Calculations on the point defect Cu_{i} in monoclinic HfO2 (net spin 0 μB at charge +1 and 1 μB at charge 0) with DFT (r2SCAN) (remark: one charge is never the lowest (negative U)) yield a mass-weighted displacement ΔQ between the charge states (+1/0) of 2.78 amu^½ Å and a largest displacement of an atom between the charge states (+1/0) of 0.18 Å. Calculations on B on Ga's site next to a vacancy of Ga in wurtzite GaN in P63mc (net spin 2 μB at charge -1 and 1 μB at charge -2) with DFT (r2SCAN) yield a mass-weighted displacement ΔQ between the charge states (-1/-2) of 1.35 amu^½ Å and a largest displacement of an atom between the charge states (-1/-2) of 0.08 Å. Calculations on the point defect B_{Si} in alpha-quartz SiO2 in P3_221 (net spin 1 μB at charge 0 and 0 μB at charge -1) with hybrid DFT (HSE06) yield a mass-weighted displacement ΔQ between the charge states (0/-1) of 4.40 amu^½ Å and a largest displacement of an atom between the charge states (0/-1) of 0.63 Å. Calculations on a C_{Si}-Zn_{Si} pair in Si-I (net spin 1 μB at charge -1 and 0 μB at charge -2) with DFT (r2SCAN) yield a mass-weighted displacement ΔQ between the charge states (-1/-2) of 1.21 amu^½ Å and a largest displacement of an atom between the charge states (-1/-2) of 0.08 Å.